We ran RPBE on LiB₂C₄ (Amm2) (remark: doubtful: it includes the strain energy of another functional's geometry) and found that its E_form is -0.11 eV atom⁻¹.
When Ga substituting for Al (site 1 of 4) in TaTiAl8 (P2/m) (1 in 32) is calculated with DFT-PBE, the substitutional energy is 0.09 eV.
When Zr₂AlN MAX phase is calculated with PBE+SOC, the DOS near E_F (about ±0.4 eV) is 0.381 states/eV per atom.
We ran DFT-r2SCAN on Ti_Zr[0] in ZrTiN₂ (R3̄m) (32-atom simulation cell) and found that its DOS near E_F (about ±0.4 eV) is 0.381 states/eV per atom.
When Hᵢ[0] in Ta₂TiC₃ (Immm) (30-atom simulation cell) is calculated with vdW-DF, the DOS near E_F (about ±0.4 eV) is 0.294 states/eV per atom.
When cubic gallium nitride(110) (thickness t = 9.5 Å) is calculated with PBE0@PBE, the calculated minimum direct energy gap is 3.495 eV. Experimentally, bulk GaN (sphalerite, F-43m) has a band gap of 3.27 eV.
When CrCo₂Si (Fm3̄m) is calculated with DFT-PBEsol, the DOS near E_F (about ±0.2 eV) is 0.544 states/eV per atom, the mean magnitude of the group velocity on the Fermi surface is 1.895 10⁵ m/s and the max. atomic spin moment m_s is 2.007 μ_B.
When MgHf₂O₅(001) (Cmcm) (thickness t = 15.5 Å) is calculated with DFT-PBEsol, the VBM depth below vacuum is 5.44 eV.
We ran DFT-PBEsol on a neutral Pa vacancy in YPaO4 (I41/amd) (24-atom cell, from the pure elements) and found that its E_form is 20.79 eV.
We ran BLYP on TaCoSb (F4̄3m) (remark: doubtful) and found that its DOS near E_F (about ±0.4 eV) is 1.045 states/eV per atom.
When the (112̄0) surface plane of TiO₂ (titanium dioxide) (P6₂22) (thickness t = 9.5 Å) is calculated with DFT-PBEsol, the mean nearest-neighbor separation is 1.818 Å, the height difference between the highest and lowest nuclei in the film is 6.937 Å and the minimum atomic pair distance r_min is 1.801 Å.
We ran DFT (LDA) on a nanosheet of rhombohedral molybdenum disulfide (2-layer) and found that its calculated bandgap is 1.12 eV.